Computed values

HCOOH* dissociation to COOH* and H* on the PhEt-covered Mo(110) surface (1.7 PhEt/nm²), 1.75 nm² cell, PhEt: ethylbenzene by harmonic transition-state theory on RPBE//rev-vdW-DF2 (remark: the barrier may be too high, as the path starts above the reactants' lowest state; the search may have missed a lower arrangement of the layer; any barrier to entering the layer is left out) -> log10 γ (reaction probability per gas-phase collision with the surface, no blocking by the layer, 300 °C) -1.6
reaction AlH3(N(CH3)3)* → AlH3* + N(CH3)3* on Al-terminated θ-CuAl2(001) precovered with 21.9 Cu per nm², 1.46 nm² cell by harmonic transition-state theory on optB88-vdW//rev-vdW-DF2 (remark: the same calculation in rev-vdW-DF2 missed its lab check on clean surfaces' barriers; the layer has a lower arrangement that the search missed; the barrier may be far too high, as the path may not begin at the reactant's lowest pose; the surface itself rearranges; counts from the reactant's rearranged layer; the top may be too high, as its layer is in a higher form than the reactant's; the layer is metastable; may be too fast, as any rise to the separated fragments isn't counted) -> log10 of the reaction probability per incident gas molecule at 300 °C 0.0
the reaction Ru(acac)3* → Ru(CH3C(O)CHC(CH2)O)(acac)2* + H* on Ru(0001) precovered with 0.6 acac per nm², 1.59 nm² cell, acac: acetylacetonate by harmonic transition-state theory on optB88-vdW//rev-vdW-DF2 (remark: the same calculation in rev-vdW-DF2 missed its lab check on clean surfaces' barriers; any barrier to entering the layer is left out; may be too fast, as any rise to the separated fragments isn't counted) -> log10 γ (reaction probability per gas-phase collision with the surface, no blocking by the layer, 300 °C) 0.0
reaction TiCpCl3* → TiCl3* + (Cp)* on Si-terminated C54-TiSi2(111) precovered with 8.8 Cl per nm², 1.36 nm² cell by harmonic transition-state theory on optB88-vdW//rev-vdW-DF2 (remark: the same calculation in rev-vdW-DF2 missed its lab check on clean surfaces' barriers; the surface itself rearranges; counts from the reactant's rearranged layer; the top may be too high, as its layer is in a higher form than the reactant's; the search may have missed a lower arrangement of the layer; may include a further rebuilding of the surface; a lower path may have been missed; only an estimate, as no saddle converged; may be too fast, as any rise to the separated fragments isn't counted) -> log10 γ (reaction probability per gas-phase collision with the surface, no blocking by the layer, 300 °C) -30.6
reaction Rh(acac)3* → Rh(acac)2* + acac* on Rh(111) precovered with 3.8 NH per nm², 1.57 nm² cell, acac: acetylacetonate by harmonic transition-state theory on r2SCAN+rVV10//rev-vdW-DF2 (remark: the same calculation in rev-vdW-DF2 missed its lab check on clean surfaces' barriers; the energy of spin polarization is rev-vdW-DF2's; any barrier to entering the layer is left out; only an estimate, as no saddle converged; the slab's lower magnetic state isn't used; may be too fast, as any rise to the separated fragments isn't counted) -> log10 γ (reaction probability per gas-phase collision with the surface, no blocking by the layer, 300 °C) -2.3
reaction Ir(EtCp)(cod)* → Ir(cyclo[C(CHCH3)CHCHCHCH])(cod)* + H* on Ir(111) precovered with 3.7 NH per nm², 1.61 nm² cell, cod: 1,5-cyclooctadiene by harmonic transition-state theory on optB88-vdW//rev-vdW-DF2 (remark: the same calculation in rev-vdW-DF2 missed its lab check on clean surfaces' barriers; the search may have missed a lower arrangement of the layer; any barrier to entering the layer is left out; may be too fast, as any rise to the separated fragments isn't counted) -> log10 γ (reaction probability per gas-phase collision with the surface, no blocking by the layer, 300 °C) -2.9
reaction CO2* → CO* + O* on Al/Ni-terminated NiAl(110) precovered with 4.3 CO per nm², 0.94 nm² cell by harmonic transition-state theory on optB88-vdW//rev-vdW-DF2 (remark: the same calculation in rev-vdW-DF2 missed its lab check on clean surfaces' barriers; any barrier to entering the layer is left out; the saddle is mainly another motion than the bond's breaking) -> log10 γ (reaction probability per gas-phase collision with the surface, no blocking by the layer, 300 °C) -0.9